disilicon dinitride oxide in Cmc21, B_Si-P_Si complex, charge -1, spin 1/2, about C1 symmetry, nucleus: B with 1 O at 1.47 Å and 3 N at 1.57 to 1.59 Å, part of the defect, 3.03 Å from the atom with the most spin by HSE06 (remark: this charge is never the stable one; in a test radical the isotropic part was over 25% off the all-electron value) → smallest-magnitude ¹¹B A-tensor principal component 63.6 MHz, intermediate-magnitude principal value of the ¹¹B hyperfine tensor 63.8 MHz, boron-11 HFC principal value (largest in magnitude) 82.0 MHz, part of the ¹¹B hyperfine constant a_iso due to core-electron spin polarization -5.45 MHz
boron nitride in F-43m, Fe_B defect, charge -1, spin 2, about D2d symmetry, nucleus: B with 4 N at 1.56 to 1.57 Å, 3.61 Å from the atom with the most spin, mean of 6 alike by HSE06 (remark: in a test radical the isotropic part was over 25% off the all-electron value) → smallest-magnitude ¹¹B A-tensor principal component -0.59 MHz, intermediate-magnitude principal value of the ¹¹B hyperfine tensor -0.60 MHz, boron-11 HFC principal value (largest in magnitude) 1.01 MHz, part of the ¹¹B hyperfine constant a_iso due to core-electron spin polarization 0.00 MHz